DFT results

* LaIrPd (Imma): PBEsol+DMFT largest lasting moment of a d shell in the paramagnet 0.019 μB, largest instantaneous moment of a d shell 0.783 μB, mass enhancement of the quasiparticles 1.011
* ZrFeGa5 (P4/mmm): PBEsol+DMFT largest lasting moment of a d shell in the paramagnet 0.262 μB, largest instantaneous moment of a d shell 1.703 μB, mass enhancement of the quasiparticles 1.226
* MnFeZrGe2 (I-4m2): PBEsol+DMFT largest lasting moment of a d shell in the paramagnet 2.574 μB, largest instantaneous moment of a d shell 2.952 μB
* MnHgF2 (C2/m), +1% (001) biaxial strain: PBEsol+DMFT largest lasting moment of a d shell in the paramagnet 4.924 μB, largest instantaneous moment of a d shell 4.932 μB
* TiNb2MoO6 (R3): PBEsol+DMFT largest lasting moment of a d shell in the paramagnet 0.762 μB, largest instantaneous moment of a d shell 1.639 μB
* Hf3Zr2VN6 (P3m1): PBEsol+DMFT largest lasting moment of a d shell in the paramagnet 0.822 μB, largest instantaneous moment of a d shell 1.894 μB, mass enhancement of the quasiparticles 1.404
* V3FeAl2C2 (P3m1), +1% biaxial strain in the (0001) plane: PBEsol+DMFT largest lasting moment of a d shell in the paramagnet 0.983 μB, largest instantaneous moment of a d shell 1.930 μB, mass enhancement of the quasiparticles 1.884
* Ni5MgAs (P4/mmm): PBEsol+DMFT largest lasting moment of a d shell in the paramagnet 0.175 μB, largest instantaneous moment of a d shell 0.967 μB, mass enhancement of the quasiparticles 1.581
* MoAu5 (P-62m), +2% (0001) biaxial strain: PBEsol+DMFT largest lasting moment of a d shell in the paramagnet 1.234 μB, largest instantaneous moment of a d shell 2.250 μB, mass enhancement of the quasiparticles 1.970
* MoTaS4 (P-6m2), uniaxial strain ε = -1% along [0001]: PBEsol+DMFT largest lasting moment of a d shell in the paramagnet 0.000 μB, largest instantaneous moment of a d shell 1.741 μB, mass enhancement of the quasiparticles 1.006
* Ba2RuHgO6 (Fm-3m): PBEsol+DMFT largest lasting moment of a d shell in the paramagnet 1.931 μB, largest instantaneous moment of a d shell 2.370 μB, mass enhancement of the quasiparticles 2.700
* Tl2NbBr2I4 (I4/mmm): PBEsol+DMFT largest lasting moment of a d shell in the paramagnet 0.981 μB, largest instantaneous moment of a d shell 1.734 μB
* CrPt2Cu (P4/mmm): PBEsol+DMFT largest lasting moment of a d shell in the paramagnet 2.911 μB, largest instantaneous moment of a d shell 3.311 μB
* MnFe5CoGe (P2/m), +2% biaxial strain in the (100) plane: PBEsol+DMFT largest lasting moment of a d shell in the paramagnet 3.101 μB, largest instantaneous moment of a d shell 3.374 μB
* V2MoS8 (Cmm2), P = 1 GPa: PBEsol+DMFT largest lasting moment of a d shell in the paramagnet 0.168 μB, largest instantaneous moment of a d shell 1.739 μB, mass enhancement of the quasiparticles 1.095
* La2Ni4ZnGa3 (P-4m2): PBEsol+DMFT largest lasting moment of a d shell in the paramagnet 0.097 μB, largest instantaneous moment of a d shell 0.999 μB, mass enhancement of the quasiparticles 1.182
* TiCr2AlC2 (P63/mmc): PBEsol+DMFT largest lasting moment of a d shell in the paramagnet 0.560 μB, largest instantaneous moment of a d shell 1.982 μB, mass enhancement of the quasiparticles 1.532
* SrCu2O3 (Pmmn): PBEsol+DMFT largest lasting moment of a d shell in the paramagnet 0.790 μB, largest instantaneous moment of a d shell 0.919 μB
* LaNiO3 (R-3c): PBEsol+DMFT largest lasting moment of a d shell in the paramagnet 0.545 μB, largest instantaneous moment of a d shell 1.343 μB, mass enhancement of the quasiparticles 2.648
* CaCrMnP2 (I-4m2): PBEsol+DMFT largest lasting moment of a d shell in the paramagnet 1.589 μB, largest instantaneous moment of a d shell 2.389 μB
* Ni2GeS4 (Fd-3m): PBEsol+DMFT largest lasting moment of a d shell in the paramagnet 0.445 μB, largest instantaneous moment of a d shell 1.125 μB, mass enhancement of the quasiparticles 1.786
* chromium ditelluride (Pnnm), +1% (001) biaxial strain: PBEsol+DMFT (remark: not the ground state) largest lasting moment of a d shell in the paramagnet 2.659 μB, largest instantaneous moment of a d shell 3.066 μB
* Y2PdMn3Ga4 (P-4m2): PBEsol+DMFT largest lasting moment of a d shell in the paramagnet 3.435 μB, largest instantaneous moment of a d shell 3.607 μB
* MnCr6Al6 (Immm), lattice parameters set to MnCr6Ga6 values: PBEsol+DMFT largest lasting moment of a d shell in the paramagnet 3.396 μB, largest instantaneous moment of a d shell 3.588 μB